When Ag2BeGeO4 (No. 82) is calculated with LDA, the mean electron mass is 0.29 electron masses.
We ran r²SCAN on AlB3N4 (No. 44) and found that its mean electron mass is 0.70 electron masses.
We ran r2SCAN+SOC on SnGa2MgN4 (No. 25) and found that its mean electron mass is 0.14 electron masses.
We ran vdW-DF2 on Cu3FrS2 (No. 164) (remark: doubtful: it relaxed to a cell whose proportions differ from the given one's by over 8%) and found that its mean electron mass is 0.60 electron masses.
We ran r²SCAN on Zn5Mg3S6Te2 (No. 156) and found that its mean electron mass is 0.24 electron masses.
We ran LAK on Cd3PbTe4 (No. 160) and found that its mean electron mass is 0.19 electron masses.
We ran rVV10 on C5H4N2O3S2 (No. 2) ((001) biaxial strain, ε = -1.2%) (remark: doubtful: the cell isn't fully relaxed) and found that its mean electron mass is 2.35 electron masses.
When Au2Rb2Cs2PAs (No. 6) is calculated with r²SCAN, the mean electron mass is 0.41 electron masses.